First-principles data

| crystal | symmetry | method | enthalpy of formation [eV/atom] |
|---|---|---|---|
| RuN₂ (ruthenium dinitride) | #58 | TM | 0.29 |